We ran PBEsol on HSE06 geometries on S on O's site next to S on O's site in monoclinic HfO2 (P21/c) (charge +1, spin 1/2, on the O site with 3 Hf at a mean 2.08 Å and the O site with 3 Hf at a mean 2.08 Å, about C1 symmetry, nucleus: O with 4 Hf at 2.14 to 2.26 Å, 2.97 Å from the atom with the most spin) (remark: this charge is never the stable one; the sign means little, as η is near 1) and found that its e²qQ/h for ¹⁷O is -0.59 MHz.

We ran r²SCAN on HSE06 geometries on the La_{Hf}–Ti_{Hf} center in HZO (HfZrO4) (Pc, monoclinic) (polar orthorhombic phase, Hf and Zr in alternate (001) planes, charge 0, spin 1/2, about C1 symmetry, nucleus: O with 2 Hf at 2.05 to 2.13 Å and 1 Zr at 2.18 Å, 2.68 Å from the atom with the most spin) (remark: a lower, rearranged state exists) and found that its e²qQ/h for ¹⁷O is 0.82 MHz and its net spin within the atom's Voronoi cell is 0.051 electrons.

When the C_{Al}–Mg_{Al} center in α-alumina (charge +2, spin 1, about C1 symmetry, nucleus: O with 2 Al at 1.85 to 1.90 Å and 1 Mg at 1.97 Å, with the most spin) is calculated with r²SCAN on HSE06 geometries, the e²qQ/h for ¹⁷O is -12.2 MHz and the net spin within the atom's Voronoi cell is 0.742 electrons.

When the Al_{Zr}–Cl_{O} center in monoclinic zirconia (charge +1, spin 1/2, on the O site with 3 Zr at a mean 2.09 Å, about C1 symmetry, nucleus: O with 3 Zr at 2.17 to 2.24 Å, with the most spin) is calculated with r²SCAN on HSE06 geometries (remark: this charge is never the stable one), the e²qQ/h for ¹⁷O is -11.1 MHz and the net spin within the atom's Voronoi cell is 0.702 electrons.

When the In_{Ga}–Mg_{Ga} center in β-gallium oxide (charge 0, spin 1/2, on the Ga site with 6 O at a mean 2.00 Å and the Ga site with 6 O at a mean 2.00 Å, about C1 symmetry, nucleus: O with 3 Ga at 1.85 to 1.93 Å, 2.75 Å from the atom with the most spin) is calculated with r²SCAN on HSE06 geometries, the e²qQ/h for ¹⁷O is 6.14 MHz and the net spin within the atom's Voronoi cell is 0.046 electrons.